{"formula": "dissociation of gaseous GeF(OH)⁻ into GeF and OH⁻", "xc": "ωB97M-V//ωB97X-D3(BJ)", "remark": "not checked against measurements", "0 K dissociation energy [eV]": 3.25}
{"formula": "IGZO (InGaZnO4)", "sg": "P2/m", "case": "pair made of nitrogen at the oxygen position and an indium vacancy (N(O)–V(In)), Ga/Zn row ordering, q = +2, point group C1", "xc": "PBEsol at r²SCAN's lattice", "⟨d(N–O)⟩ over 2 O neighbors of the defect N [Å]": 1.269}
{"formula": "N2O adsorbed on Si(111), with one H on each top Si atom", "case": "coverage 0.87 per nm², reacted: split into N2 (unbound) and O (on Si), 1 N-O bond opened", "xc": "rev-vdW-DF2//r²SCAN+rVV10", "remark": "not checked against measurements; other products may be lower", "E_ads for reactive adsorption from the gas phase (negative if exothermic) [eV]": -3.44}
{"formula": "loss of one H atom from adsorbed CH3C(N)NC(CH2)CHO to the Cu(111) surface, leaving CH3C(N)NC(CH2)CO* and H*", "xc": "RPBE//rev-vdW-DF2", "transition-state energy relative to the adsorbed reactant [eV]": 1.05}
{"formula": "the reaction CH3NC* → CH2NC* + H* on Mo(110)", "xc": "rev-vdW-DF2", "TS C···H distance (bond cleavage) [Å]": 1.54, "abs(ν_imag) at the TS, rigid slab [1/cm]": 945, "q_Bader(ads) at the TS [e]": -1.31, "zero-point vibrational energy correction to the forward reaction barrier [eV]": -0.16}
{"formula": "tetragonal P4mm PbTiO3(001) ferroelectric capacitor with Pt(001) electrodes under short-circuit boundary conditions", "case": "17 cation planes thick, ending in PbO, fcc Pt strained to fit the film, single domain, with Ba in place of all the outermost cations at its top interface, polarized toward the top interface", "xc": "HSE06 band edges on the r²SCAN+rVV10 line-up", "remark": "this method missed its lab check; carriers spilled into the film in r2SCAN+rVV10, so barriers and fields reflect a pinned band edge, not the interface", "electron SBH at the interface on the tail side of the polarization vector [eV]": 1.64, "electron Schottky barrier height with polarization pointing toward the interface [eV]": 0.40, "hole Schottky barrier height with polarization pointing away from the interface [eV]": 1.25, "EF − EV at the interface that the polarisation points towards [eV]": 2.49}
{"formula": "wurtzite ZnO alloyed with Li and B at 8.33% and 8.33% of the cation sites, respectively", "case": "cell and ions relaxed to zero stress, single Zn40Li4B4O48 SQS cell", "xc": "HSE", "remark": "not checked against measurements", "open-circuit longitudinal sound velocity along the c axis [km s⁻¹]": 6.30}
{"formula": "a 5-atom Sb cluster on α-cristobalite SiO2(101) with 4.9 single silanols per nm²", "case": "unreacted with the surface", "xc": "r²SCAN+rVV10", "remark": "this method missed its lab check; the flat form isn't level", "energy of the heaped or upright form less the flat-lying form [eV]": -0.99}